Simulation summary

With DFT-r2SCAN, we obtain for ordered In1.5Ga0.5SbBi (C2) an average DOS within approximately ±0.4 eV of the Fermi level of 0.054 states/eV per atom and a ΔE_mix vs. I-42d In2SbBi and I-42d Ga2SbBi of 6.153 meV atom⁻¹.
With AM05, we obtain for CrNiN2 (I-42d) an average DOS within approximately ±0.4 eV of the Fermi level of 0.651 states/eV per atom, a near-EF spin polarization of 10.93 % and a max. atomic spin moment ms of 0.531 μB.
With r2SCAN+rVV10, we obtain for an Au-for-Ni substitution (Au_{Ni}) (next to 4 Ni and 8 Pt) in CrPt4Ni3 (C2/m) (1 in every 12 substituted) an average DOS within approximately ±0.4 eV of the Fermi level of 0.885 states/eV per atom, a near-EF spin polarization of -21.99 %, a net spin magnetic moment per cell of 24.36 μB and a max. atomic spin moment ms of 2.859 μB.
With BEEF-vdW, we obtain for Fe2Ni (Pnma) an average DOS within approximately ±0.4 eV of the Fermi level of 0.937 states/eV per atom, a near-EF spin polarization of -52.66 % and a max. atomic spin moment ms of 2.628 μB.
With HSE12, we obtain for BaIn4Ga3 (P4/mmm) an average DOS within approximately ±0.4 eV of the Fermi level of 0.269 states/eV per atom.
With HSE12s, we obtain for a neutral Cr-on-In antisite in CrAu6In (P4/mmm) (32-atom cell) (remark: not the ground state) an average DOS within approximately ±0.4 eV of the Fermi level of 0.285 states/eV per atom, a near-EF spin polarization of 2.65 %, a net spin magnetic moment per cell of 22.98 μB and a max. atomic spin moment ms of 4.298 μB.
Calculations on Nb2RhCo2 (P4/mbm) with DFT-PBEsol yield an average DOS within approximately ±0.4 eV of the Fermi level of 0.888 states/eV per atom.
With HSEsol, we obtain for Sb substituting for Ge in LaZn2GaGe (Cmme) (1 in 6) an average DOS within approximately ±0.4 eV of the Fermi level of 0.231 states/eV per atom.